Simulation summary

single Mo adatom on Cu(100) with Al in a quarter of its top layer / r2SCAN+rVV10 (remark: this method missed its lab check on metal adatoms; the added element's arrangement is assumed) / energy change on adsorbing an isolated atom on the surface (negative if bound) -2.707 eV
a single Cu adatom on one layer of pseudomorphic Rh on Ru(0001) / r2SCAN+rVV10 (remark: this method missed its lab check on metal adatoms; the added element's arrangement is assumed) / energy change on adsorbing an isolated atom on the surface (negative if bound) -3.406 eV
isolated W adatom on W(110) with 0.25 ML of Pb substituted into the surface layer / DFT-PBEsol (remark: the same calculation in r2SCAN+rVV10 missed its lab check on metal adatoms; the adatom is metastable, as it's lower once it enters or rearranges the surface; the added element's arrangement is assumed) / energy change on adsorbing an isolated atom on the surface (negative if bound) -6.680 eV